Calculations on TlAsO3 (R-3) with G0W0@r2SCAN (with r2SCAN's spin-orbit coupling added) yield a computed direct QP gap (G₀W₀+SOC) of 4.32 eV and a computed offset of the smallest direct gap above the band gap in G0W0 with SOC of 0.00 eV.
Calculations on ScSbS3 (Pnma) with G0W0@r2SCAN (with r2SCAN's spin-orbit coupling added) yield a computed direct QP gap (G₀W₀+SOC) of 2.38 eV and a computed offset of the smallest direct gap above the band gap in G0W0 with SOC of 0.10 eV.
With G0W0@r2SCAN (with r2SCAN's spin-orbit coupling added), we obtain for BaBS3 (P1) a computed direct QP gap (G₀W₀+SOC) of 3.21 eV and a computed offset of the smallest direct gap above the band gap in G0W0 with SOC of 0.03 eV.
Calculations on defect chalcopyrite cadmium gallium selenide (I-4) with G0W0@r2SCAN (with r2SCAN's spin-orbit coupling added) yield a computed direct QP gap (G₀W₀+SOC) of 2.67 eV and a computed offset of the smallest direct gap above the band gap in G0W0 with SOC of 0.00 eV.
Calculations on Cd2Si2AsP3 (C2) with G0W0@r2SCAN (with r2SCAN's spin-orbit coupling added) yield a computed direct QP gap (G₀W₀+SOC) of 1.99 eV and a computed offset of the smallest direct gap above the band gap in G0W0 with SOC of 0.00 eV.
With G0W0@r2SCAN (with r2SCAN's spin-orbit coupling added), we obtain for ilmenite LN a computed direct QP gap (G₀W₀+SOC) of 6.03 eV and a computed offset of the smallest direct gap above the band gap in G0W0 with SOC of 0.00 eV.
With G0W0@r2SCAN (with r2SCAN's spin-orbit coupling added), we obtain for SrWN3 (P1) a computed direct QP gap (G₀W₀+SOC) of 2.26 eV and a computed offset of the smallest direct gap above the band gap in G0W0 with SOC of 0.28 eV.
Calculations on silver fluorosilicate (C2/m) with G0W0@r2SCAN (with r2SCAN's spin-orbit coupling added) yield a computed direct QP gap (G₀W₀+SOC) of 6.20 eV and a computed offset of the smallest direct gap above the band gap in G0W0 with SOC of 0.16 eV.
With G0W0@r2SCAN (with r2SCAN's spin-orbit coupling added), we obtain for tungsten dinitride (P6422) a computed direct QP gap (G₀W₀+SOC) of 1.68 eV and a computed offset of the smallest direct gap above the band gap in G0W0 with SOC of 0.09 eV.
With G0W0@r2SCAN (with r2SCAN's spin-orbit coupling added), we obtain for Ca4GeN4 (P21/c) a computed direct QP gap (G₀W₀+SOC) of 2.69 eV and a computed offset of the smallest direct gap above the band gap in G0W0 with SOC of 0.00 eV.
With G0W0@r2SCAN (with r2SCAN's spin-orbit coupling added), we obtain for Mg6Se5S (C2/m) a computed direct QP gap (G₀W₀+SOC) of 3.78 eV and a computed offset of the smallest direct gap above the band gap in G0W0 with SOC of 0.24 eV.
Calculations on Y4N2Te2S (C2/m) with G0W0@r2SCAN (with r2SCAN's spin-orbit coupling added) yield a computed direct QP gap (G₀W₀+SOC) of 2.25 eV and a computed offset of the smallest direct gap above the band gap in G0W0 with SOC of 0.23 eV.
Calculations on Mg2CdS3 (Cc) with G0W0@r2SCAN (with r2SCAN's spin-orbit coupling added) yield a computed direct QP gap (G₀W₀+SOC) of 4.30 eV and a computed offset of the smallest direct gap above the band gap in G0W0 with SOC of 0.00 eV.
With G0W0@r2SCAN, we obtain for K2B4O5(OH)4·H2O (P-1) a computed direct QP gap (G₀W₀+SOC) of 8.98 eV and a computed offset of the smallest direct gap above the band gap in G0W0 with SOC of 0.05 eV.
With G0W0@r2SCAN (with r2SCAN's spin-orbit coupling added), we obtain for CsYZnSe3 (Cmcm) a computed direct QP gap (G₀W₀+SOC) of 3.73 eV and a computed offset of the smallest direct gap above the band gap in G0W0 with SOC of 0.02 eV.
With G0W0@r2SCAN (with r2SCAN's spin-orbit coupling added), we obtain for BiAuO2 (P21/m) a computed direct QP gap (G₀W₀+SOC) of 2.47 eV and a computed offset of the smallest direct gap above the band gap in G0W0 with SOC of 0.71 eV.
With G0W0@r2SCAN (with r2SCAN's spin-orbit coupling added), we obtain for Ba2AsS3I (Pnma) a computed direct QP gap (G₀W₀+SOC) of 4.18 eV and a computed offset of the smallest direct gap above the band gap in G0W0 with SOC of 0.09 eV.
Calculations on CdBeS2 (Pna21) with G0W0@r2SCAN (with r2SCAN's spin-orbit coupling added) yield a computed direct QP gap (G₀W₀+SOC) of 4.02 eV and a computed offset of the smallest direct gap above the band gap in G0W0 with SOC of 0.00 eV.
With G0W0@r2SCAN (with r2SCAN's spin-orbit coupling added), we obtain for cadmium germanium phosphide chalcopyrite a computed direct QP gap (G₀W₀+SOC) of 1.64 eV and a computed offset of the smallest direct gap above the band gap in G0W0 with SOC of 0.00 eV.
With G0W0@r2SCAN (with r2SCAN's spin-orbit coupling added), we obtain for Hf3ZrO8 (P1) a computed direct QP gap (G₀W₀+SOC) of 6.46 eV and a computed offset of the smallest direct gap above the band gap in G0W0 with SOC of 0.29 eV.
Calculations on Rb2HgSe2 (Ibam) with G0W0@r2SCAN (with r2SCAN's spin-orbit coupling added) yield a computed direct QP gap (G₀W₀+SOC) of 2.71 eV and a computed offset of the smallest direct gap above the band gap in G0W0 with SOC of 0.00 eV.
With G0W0@r2SCAN (with r2SCAN's spin-orbit coupling added), we obtain for elpasolite Cs2NaYBr6 a computed direct QP gap (G₀W₀+SOC) of 7.07 eV and a computed offset of the smallest direct gap above the band gap in G0W0 with SOC of 0.00 eV.
Calculations on matlockite (lead fluorochloride) with G0W0@r2SCAN (with r2SCAN's spin-orbit coupling added) yield a computed direct QP gap (G₀W₀+SOC) of 5.14 eV and a computed offset of the smallest direct gap above the band gap in G0W0 with SOC of 0.06 eV.
Calculations on Mg3ZnS4 (P-43m) with G0W0@r2SCAN (with r2SCAN's spin-orbit coupling added) yield a computed direct QP gap (G₀W₀+SOC) of 4.91 eV and a computed offset of the smallest direct gap above the band gap in G0W0 with SOC of 0.00 eV.